Q: What does r2SCAN give for TmNi2P2 [Pnma]?
A: The ΔE_f is -1.06 eV atom⁻¹.

Q: What does r2SCAN+rVV10 give for orthorhombic Cs2Zn5O6 [F222, #22]?
A: The magnetic moment is 0.00 μ_B/atom.

Q: What does VASP (PBE-TS) give for SiO2 with the FER framework at 270 K and a pressure of 3 bar (pure krypton gas)?
A: The diffusion barrier height is 3.89 RT and the log10(K_H [mmol g⁻¹ bar⁻¹]) is 2.11.

Q: What does PBE give for a (001)-oriented tetragonal Ba3Mo4Ir2P6 surface [I4/mmm, #139] (a different cut)?
A: The surface energy γ is 0.73 J m-2.

Q: What does r2SCAN give for cubic CaYAu [F-43m, #216]?
A: The V/N is 29.3 A^3/atom.

Task: estimate the RPBE result for a (011)-oriented orthorhombic TbAcNi2Si4 surface [Amm2, #38].
Answer: RPBE E_ads(N2, molecular) -0.31 eV

Task: estimate the r2SCAN+rVV10 result for rhombohedral CsNaBC3 [R-3m, #166].
Answer: V/N 31.6 A^3/atom

Q: What does r2SCAN+rVV10 give for tetragonal Ba2Mg2Bi2O [I4/mmm, #139]?
A: The V/N is 28.0 A^3/atom.

Q: What does BEEF-vdW against the same mixture give for tetragonal CuZnS2 [P-4m2, #115] (compare: mixture)?
A: The BEEF-vdW energy relative to the mixture of competing phases is 25 meV per atom.

Q: What does r2SCAN give for monoclinic Cs4Sb2O5 [Cm, #8]?
A: The V/N is 27.4 A^3/atom.

Q: What does our DFT code (PBEsol) give for Si: silicon with 1 Pd and 2 H added, and 1 Si removed, in charge state −1, structure b4d313?
A: The total energy change from the initial state is 0.30 eV.

Task: estimate the VASP (PBEsol with hybrid band edges) result for diamond (C), doped with 10^18.75 cm⁻³ B, grown at 900 °C with 10^−3 bar of hydrogen, annealed at 575 °C (remark: hydrogen from H2 or its compound with the anion, whichever gives it the lower chemical potential; an upper limit).
Answer: log10 of the compensating charge density in cm⁻³ 12

Task: estimate the r2SCAN result for tetragonal ordered LaOI0.5Cl0.5 [P4mm, #99].
Answer: V/N 23.3 A^3/atom

Task: estimate the DFT code (PBEsol) result for HfO2: monoclinic HfO2 with 1 Mg and 1 O added, in charge state +2, structure 41fc81.
Answer: total energy change from the initial state -0.07 eV

Task: estimate the PBEsol result for In2PAs strained by −1% and capped with AlSb, cation layer first.
Answer: magnitude of the barrier-layer strain ε_b 3.82 %

Experimentally, RuAsSe (P21/c) has a density of 8.11 g/cm³ (arsenopyrite type, 298 K, X-ray density).
Task: estimate the r2SCAN+rVV10 result for monoclinic RuAsSe [P21/c, #14].
Answer: mass density 8.00 g/cm³ and cohesive energy of the solid 4.71 eV atom⁻¹